DFT results

- Pd substituting for one Al atom at a depth of 5.4 Å in Al-terminated Al3Ti(110): rev-vdW-DF2 h_Pd above the clean-surface top atomic plane -5.37 Å, distance of Pd from the ideal lattice position 0.02 Å, nearest-neighbor Pd–Al distance 2.66 Å, nearest-neighbor Pd–Ti distance 2.88 Å, Bader charge of the palladium atom -1.94 e, maximum host-atom displacement Δr_max 0.09 Å